Calculated properties

Zr2V3Ir (space group P63/mmc), (10-10) surface, 4.4 Å film by HSE12s => work function 3.49 eV
Pt3Cu, thin film exposing the (110) face, about 10 Å thick ({100} on the underlying cubic axes), with Ti for the outermost Pt by GGA-PBEsol => work function 4.16 eV
Au8Ag (space group I4/mmm), (110) facet, 6.1 Å film by r2SCAN+SOC => work function 5.09 eV
IrRh4, thin film exposing the (110) face, about 8 Å thick ({210} on the underlying cubic axes) by HSE => work function 4.66 eV
BaCu8P4 (space group P-1), (100) facet, 10.1 Å film by LDA => work function 4.89 eV
Ca3La2 (space group R-3m), (11-20) facet, 5.6 Å film by HSE => work function 2.78 eV
WRu2 (space group I41/amd), (001) surface, 5.9 Å film by r²SCAN => work function 4.95 eV
HfNiAl (space group P-62m), (10-10) facet, 5.9 Å film by GGA-PBEsol => work function 3.97 eV
La3IrPd2Sn3 (space group P-62m), (10-10) facet, 19.6 Å film by r²SCAN => work function 2.59 eV
BaZnAl2 (space group R-3m), (11-20) surface, 8.6 Å film by TM => work function 3.30 eV
In2GeSTe2 (space group I4mm), (110) surface, 11.8 Å film by r²SCAN (remark: doubtful) => work function 4.18 eV
AgAuCuSn (space group P21/m), (001) surface, 10.4 Å film by r²SCAN => work function 4.61 eV
Mg3YCu3 (space group P63/m), (0001) facet, 10.9 Å film by HSE => work function 3.69 eV
MnNi3Zn2 (space group P-3m1), (10-10) facet, 10.4 Å film by HSE (remark: doubtful) => work function 4.00 eV
TaW3N4 (space group P-6m2), (11-20) facet, 4.3 Å film by r²SCAN => work function 4.12 eV
YNi2Zn4 (space group P42/mnm), (001) surface, 10.1 Å film by optPBE-vdW => work function 4.37 eV